DFT results

amorphous phase of InGaZnO₄ (3 K/ps quench), O atom (bonded to 4 In and 1 Zn; 2.68 Å from the defect) at an O vacancy holding one H (charge -1; as H on metal; the missing O was bonded to 2 In and 1 Ga; nearest metals Ga at 1.7 Å, In at 1.8 Å, In at 2.2 Å, Ga at 3.3 Å and Zn at 3.5 Å) | HSE06 on r²SCAN geometries (remark: such values missed their lab check; a learned potential made the glass; it may ionize in a larger cell; metals trap two of the electrons, and in HSE06 such forms are almost never as stable as charge +1) | quadrupole coupling C_Q of ¹⁷O -2.40 MHz
amorphous In-Ga-Zn oxide (In:Ga:Zn = 10:1:1), O atom (bonded to 3 In; 1.95 Å from the defect) at interstitial H (charge +1; as a hydroxyl; nearest metals In at 2.5 Å, In at 2.7 Å, Zn at 2.7 Å, In at 2.9 Å and In at 3.1 Å) | DFT-r2SCAN (remark: such values missed their lab check; a learned potential made the glass) | quadrupole coupling C_Q of ¹⁷O 3.09 MHz | field-gradient asymmetry η 0.65
amorphous In-Ga-Zn oxide (In:Ga:Zn = 1:1:4), O atom (bonded to 2 In and 1 Ga; 3.28 Å from the defect) at an O vacancy (charge +2; the missing O was bonded to 2 In and 2 Zn; nearest metals Zn at 2.4 Å, In at 2.4 Å, In at 2.4 Å, Zn at 2.9 Å and Zn at 3.4 Å) | LAK on r²SCAN geometries (remark: such values missed their lab check; a learned potential made the glass) | quadrupole coupling C_Q of ¹⁷O 4.29 MHz
Ga-Zn-O in the amorphous phase (Ga:Zn at. ratio 1:5), O atom (bonded to 4 Zn; 2.83 Å from the defect) at an O vacancy holding one H (charge -1; as H on metal; the missing O was bonded to 4 Zn; nearest metals Zn at 1.8 Å, Zn at 1.8 Å, Zn at 2.2 Å, Zn at 2.7 Å and Zn at 3.3 Å) | HSE06 on r²SCAN geometries (remark: such values missed their lab check; a learned potential made the glass; metals trap two of the electrons, and in HSE06 such forms are almost never as stable as charge +1; the sign means little, as η is near 1) | quadrupole coupling C_Q of ¹⁷O -2.27 MHz
amorphous indium gallium zinc oxide with an atomic ratio of In:Ga:Zn = 1:4:1, O atom (bonded to 2 Ga and 1 Zn at 1.86 to 1.96 Å), pristine structure from quench run 1 | r²SCAN with semicore states (remark: such values missed their lab check; a learned potential made the glass) | quadrupole coupling C_Q of ¹⁷O 6.19 MHz
amorphous indium gallium zinc oxide with an atomic ratio of In:Ga:Zn = 5:1:3, O atom (bonded to 3 In and 1 Zn; 3.49 Å from the defect) at an O vacancy (charge +2; the missing O was bonded to 2 In and 1 Zn; nearest metals Zn at 2.2 Å, In at 2.3 Å, In at 2.7 Å, Zn at 3.2 Å and In at 3.3 Å) | DFT-r2SCAN (remark: such values missed their lab check; a learned potential made the glass) | quadrupole coupling C_Q of ¹⁷O -1.17 MHz | field-gradient asymmetry η 0.65
amorphous indium gallium zinc oxide with an atomic ratio of In:Ga:Zn = 2:1:1, O atom (bonded to 2 In and 1 Zn; 3.03 Å from the defect) at an O vacancy holding one H (charge -1; as H on metal; the missing O was bonded to 4 In; nearest metals In at 1.9 Å, In at 2.4 Å, In at 2.7 Å, In at 2.9 Å and In at 3.5 Å) | DFT-r2SCAN (remark: such values missed their lab check; a learned potential made the glass; it may ionize in a larger cell; metals trap two of the electrons, and in HSE06 such forms are almost never as stable as charge +1) | quadrupole coupling C_Q of ¹⁷O 4.67 MHz | field-gradient asymmetry η 0.27
amorphous-phase Ga₂O₃, O atom (bonded to 4 Ga; to 3 Ga without the defect; 2.99 Å from the defect) at an O vacancy (charge 0; the missing O was bonded to 2 Ga; nearest metals Ga at 1.3 Å, Ga at 1.6 Å, Ga at 3.0 Å, Ga at 3.5 Å and Ga at 3.7 Å) | LAK on r²SCAN geometries (remark: such values missed their lab check; a learned potential made the glass; includes a lasting rearrangement of the glass; the sign means little, as η is near 1) | quadrupole coupling C_Q of ¹⁷O -2.24 MHz